compound & symmetry & theory & result & measured \\
\hline
YSc2S & R3m & DFT (r2SCAN) & number of 4d electrons per yttrium atom in filled states 2.2; occupied Y 4d band center relative to the Fermi level -1.15 eV; number of 3d electrons per scandium atom in filled states 1.9; occupied Sc 3d band center relative to the Fermi level -2.07 eV; number of 3p electrons per sulfur atom in filled states 4.7; occupied S 3p band center relative to the Fermi level -5.53 eV & - \\
orthorhombic Sr5TaN4F2 & Amm2, #38 & DFT (r2SCAN) & rigidity modulus 29.4 GPa; elastic modulus 77.1 GPa; Poisson's ratio 0.31; mass density 5.23 g/cc; bulk modulus 66.9 GPa; elastic anisotropy index Aᵁ 0.55 & - \\
Co21Sn2B6 & Fm-3m & DFT (r2SCAN) & minimum cobalt–boron bond distance d_min 2.07 Å; shortest Co–Co bond length 2.37 Å; minimum cobalt–tin bond distance d_min 2.47 Å & - \\
Ba2Ag4Zn3Ga & P-4m2 & DFT (r2SCAN) & K0 52 GPa & - \\
tetragonal Pb2ZnF6 & P4_2/ncm, #138 & r2SCAN shifted to the HSE06 gap with spin–orbit coupling & lowest photon energy with direct absorption coefficient α_dir ≥ 1 μm⁻¹ 6.25 eV; calculated E_onset − Eg 0.72 eV; lowest photon energy with direct absorption coefficient α_dir ≥ 10 μm⁻¹ 6.53 eV; coefficient of direct absorption for 589 nm light 0.00 per μm; ideal solar conversion efficiency of a 0.5 micron thick PV cell without phonon-assisted absorption 0.0 % & - \\
rhombohedral SrCuGa2 & R-3m, #166 & DFT (r2SCAN) & elastic stiffness C11 129 GPa; elastic stiffness C12 39.2 GPa; elastic stiffness C13 27.1 GPa; elastic stiffness C33 87.4 GPa; elastic stiffness C44 28.1 GPa; elastic stiffness C14 16.4 GPa & - \\
triclinic TiO & P1, #1 & r2SCAN+U & rigidity modulus 95.6 GPa; elastic modulus 236 GPa; Poisson's ratio 0.23; mass density 4.80 g/cc; bulk modulus 147 GPa; elastic anisotropy index Aᵁ 0.35 & TiO (NaCl structure, Fm-3m): density = 4.93 g/cm³ (about 16% of lattice sites vacant) \\
Ti4AuZnN2 & P-6m2 & DFT (r2SCAN) & K0 169 GPa & - \\